DFT results

## CdScCsF6 [P312, no. 149]
r²SCAN results
volume: 20.4 Å^3/atom